Computed values

As1 Mn4 Te3 (P6̄m2) / r²SCAN / formation energy: -0.5 eV/atom
2H-AgAlO₂ / TASK / calculated difference between the minimum direct gap and the fundamental gap with the TASK functional: 1.11 eV
Li3 O4 Sb1 (C2/m) / r²SCAN / modulus of elasticity in shear: 76.3 GPa / E-modulus: 180 GPa
RbCdBr3 (P4/mbm) / r²SCAN / D_calc: 4.46 g/cc / decomposition energy (negative if stable): 28 meV/atom / cohesive energy (E_coh): 2.60 eV/atom; vs experimental value: RbCdBr3 (NH4CdCl3 type, Pnma): density 4.68 g/cm³
B1 Ge3 Ta4 W1 (P3̄1m) / GGA-PBE / formation energy: -0.4 eV/atom
cristobalite-like GeSe₂ (I4̄2d) / HSEsol / calculated direct band gap: 2.77 eV / D_calc: 4.72 g/cc; vs experimental value: GeSe2 (P21/c): band gap 2.5 eV (crystalline); GeSe2 (amorphous): density 4.16 g/cm³ (293 K)
N5 P3 (Pbam) / r²SCAN / D_calc: 3.72 g/cc / decomposition energy (negative if stable): 128 meV/atom / cohesive energy (E_coh): 4.56 eV/atom; vs experimental value: N5 P3 (α): density 2.77 g/cm³
Fe3 Li3 O8 Ti1 (R3̄m) / r²SCAN+U / formation energy: -2.2 eV/atom